DFT results

* Pb2Hg2TeSe3 in Fmm2: DFT-r2SCAN (remark: doubtful: the cell and its end members may not have kept one structure) ΔH_mix relative to HgPbSe2 (P-4m2) and HgPbTe2 (P-4m2) -1.176 meV/atom